Computed values

## Al3 Fe2 Si1 (Fd-3m), Au(Fe) center, on 1 of 8 sublattice sites
optB88-vdW results
remark: doubtful: it includes the strain energy of another functional's geometry
ΔE_sub: 1.3 eV

## Ca1 Ge2 Pt1 Si1 (I4mm), Cd(Ca) center, on 1 of 5 sublattice sites
PBEsol results
ΔE_sub: 3.1 eV

## Ag1 Au4 (C2/m), In(Au) center, on 1 of 24 sublattice sites
r2SCAN results
ΔE_sub: -0.4 eV

## Al2 Sr1 Te4 (Cccm), Si(Al) center, on 1 of 8 sublattice sites
r2SCAN+D3(BJ)-ATM results
remark: doubtful: it includes the strain energy of another functional's geometry
ΔE_sub: 2.1 eV

## Ge1 In1 Pt5 (P4/mmm), Cu(Pt) center (12-fold site), on 1 of 20 sublattice sites
SOGGA results
remark: doubtful: it includes the strain energy of another functional's geometry
ΔE_sub: -0.1 eV

## Cl3 H2 I1 La2 (P3m1), F(Cl) center (site 2 of 3), on 1 of 12 sublattice sites
LDA results
remark: doubtful: it includes the strain energy of another functional's geometry
ΔE_sub: -1.6 eV

## Pt1 Sc1 Y1 (P31m), Zr(Y) center, on 1 of 9 sublattice sites
OFR2 results
remark: doubtful: it includes the strain energy of another functional's geometry
ΔE_sub: 0.5 eV

## Mg1 Sc4 Y1 (P4/mmm), Hf(Y) center, on 1 of 4 sublattice sites
r2SCAN results
ΔE_sub: 0.3 eV